## InI, atomically thin sheet, +0.5% uniaxial strain in its plane, at right angles to a shortest lattice vector
GLLB-SC results
remark: doubtful
mean electron effective mass: 0.25 electron masses

## 2H-CuScO2 (space group P63/mmc), -1% biaxial strain in the (0001) plane
GGA-PBEsol results
mean electron effective mass: 1.03 electron masses

## ScBN2 (space group Pmn21, no. 31)
r²SCAN+rVV10 results
mean electron effective mass: 0.71 electron masses

## GaAl2BN4 (space group Pmm2, no. 25)
vdW-DF-cx results
mean electron effective mass: 0.41 electron masses

## ZnSiN2 (space group R3m, no. 160)
GGA-PBEsol results
mean electron effective mass: 0.22 electron masses

## orthorhombic SiP2 (space group Pbam), +3% shear strain between [010] and [001]
PBE+D3(BJ) results
mean electron effective mass: 0.30 electron masses

## GaAl2PAs2 (space group P3m1, no. 156), -0.75% uniaxial strain along [0001]
PBEsol+D3 results
mean electron effective mass: 0.33 electron masses

## ZrO2 (space group Pca21), +1% biaxial strain in the (001) plane, other dimensions held
GGA-PBE results
remark: doubtful
mean electron effective mass: 2.00 electron masses

## Rb4ZnPAs (space group R3m, no. 160)
revPBE+D3(BJ) results
mean electron effective mass: 0.26 electron masses

## vacancy-ordered double perovskite Cs2TeCl6, -1% uniaxial strain along [110]
GGA-PBEsol results
remark: doubtful
mean electron effective mass: 0.61 electron masses

## PbCl2, sheet
r2SCAN meta-GGA results
mean electron effective mass: 0.43 electron masses

## BaCaHf2O6 (space group P4/mmm, no. 123)
r2SCAN meta-GGA results
mean electron effective mass: 0.50 electron masses